DFT results

Within LAK, a two-dimensional crystal of Bi<sub>3</sub>Sb<sub>3</sub>Se<sub>5</sub>S<sub>4</sub> is found to have a hole mass (harmonic mean over directions) of 1.186 m_e. K<sub>2</sub>AlBZrO<sub>6</sub> (#160) was studied in r2SCAN (remark: doubtful), where its hole mass (harmonic mean over directions) equals 1.833 m_e. GaS (P-6m2) was studied in LDA, where its hole mass (harmonic mean over directions) equals 0.369 m_e. Within PBEsol+D3, ordered Mg<sub>0.75</sub>Zn<sub>0.25</sub>O (#65) (remark: doubtful) is found to have a hole mass (harmonic mean over directions) of 1.251 m_e. Within RPBE+D3, a two-dimensional crystal of BiSbSe<sub>2</sub>Te (#160) (1-layer) is found to have a hole mass (harmonic mean over directions) of 0.520 m_e. Ti<sub>3</sub>SiO<sub>8</sub> (#71) was studied in vdW-DF2, where its hole mass (harmonic mean over directions) equals 1.899 m_e. Within PBE, InBi2GaO6 (R3) is found to have a hole mass (harmonic mean over directions) of 2.946 m_e and an energy of mixing from In3GaO6 and Bi3GaO6 in the R3 structure of -34.51 meV/atom. Within LDA, Mg<sub>8</sub>S<sub>3</sub>O<sub>5</sub> (#5) is found to have a hole mass (harmonic mean over directions) of 0.926 m_e and an energy of mixing from MgO and MgS in the P42/mnm structure of 142.7 meV/atom. A two-dimensional crystal of Bi<sub>2</sub>Sb<sub>2</sub>Se<sub>3</sub>Te<sub>3</sub> (#8) (1-layer) was studied in PBE+D3(BJ) (remark: doubtful), where its hole mass (harmonic mean over directions) equals 0.615 m_e. Within vdW-DF, Ba<sub>2</sub>Sr<sub>3</sub>Ta<sub>2</sub>Nb<sub>2</sub>O<sub>15</sub> (#156) is found to have a hole mass (harmonic mean over directions) of 1.473 m_e. Within r2SCAN, rock-salt LiCl (#225) is found to have a hole mass (harmonic mean over directions) of 1.175 m_e, a shear modulus (Hill average) of 25.03 GPa, a Young's modulus (Hill average) of 61.07 GPa, an elastic constant C11 of 66.13 GPa, an elastic constant C12 of 21.45 GPa and an elastic constant C44 of 27.00 GPa. Experimentally, LiCl (Fm-3m) has a shear modulus of 19.3 GPa, a Young's modulus of 47.97 GPa (NaCl structure, polycrystal, 298 K, Voigt-Reuss-Hill average of single-crystal constants, from single-crystal elastic constants), a C11 of 49.27 GPa (B1, single crystal, 298 K, adiabatic), a C12 of 23.1 GPa (single crystal, 295 K) and a C44 of 24.95 GPa (single crystal, 295 K). Li<sub>2</sub>TaNbO<sub>6</sub> (lithium tantalum niobium oxide) (#148) was studied in PBE, where its hole mass (harmonic mean over directions) equals 1.881 m_e, its shear modulus (Hill average) equals 98.74 GPa, its Young's modulus (Hill average) equals 240.7 GPa, its elastic constant C11 equals 263.9 GPa and its elastic constant C12 equals 49.29 GPa. ZnInAlO<sub>4</sub> (zinc indium aluminum oxide) (#74) was studied in PBEsol (remark: doubtful), where its hole mass (harmonic mean over directions) equals 1.325 m_e. Within r2SCAN, Li2AlInSe4 (I-4) is found to have a hole mass (harmonic mean over directions) of 0.583 m_e and an energy of mixing from LiInSe2 and LiAlSe2 in the I-42d structure of -0.510 meV/atom. Ag<sub>4</sub>Al<sub>3</sub>GaO<sub>8</sub> (silver aluminum gallium oxide) (#166) was studied in WC, where its hole mass (harmonic mean over directions) equals 0.808 m_e, its highest zone-centre vibration of the computed cell equals 683.5 cm⁻¹ and its energy of mixing from AgGaO2 and AgAlO2 in the R-3m structure equals 4.838 meV/atom. Within PBE, ZnCdSn2O6 (R3) is found to have a hole mass (harmonic mean over directions) of 2.585 m_e.